DFT results

According to r2SCAN, a Ga atom (bonded to 4 O; 3.73 Å from the defect) at an O vacancy (charge +2; the missing O was bonded to 1 Ga and 2 Zn; nearest metals Ga at 2.0 Å, Ga at 3.0 Å, Zn at 3.0 Å, Zn at 3.0 Å and Ga at 3.1 Å) in InGaZnO$_{4}$ quenched into the amorphous state at 270 K ps⁻¹ (remark: not checked against measurements; a learned potential made the glass; includes a lasting rearrangement of the glass; without the cell's charged background, about 0.2 eV higher per unit of positive charge; with the core hole its sign may differ) has a Ga 1s binding energy shift without final-state effects, relative to the Ga average in the defect-free film of 0.21 eV and an initial-state Ga 1s core-level shift (CLS) from the same atom's binding energy in the pristine structure of 0.12 eV.

At the r2SCAN level, a Ga atom (bonded to 5 O; to 4 O without the defect; 3.81 Å from the defect) at an O vacancy (charge 0; the missing O was bonded to 2 Ga; nearest metals Ga at 1.3 Å, Ga at 1.6 Å, Ga at 3.0 Å, Ga at 3.5 Å and Ga at 3.7 Å) in Ga$_{2}$O$_{3}$ in the amorphous state (remark: not checked against measurements; a learned potential made the glass; includes a lasting rearrangement of the glass; with the core hole its sign may differ) shows a Ga 1s binding energy shift without final-state effects, relative to the Ga average in the defect-free film of -0.32 eV and an initial-state Ga 1s core-level shift (CLS) from the same atom's binding energy in the pristine structure of 0.04 eV.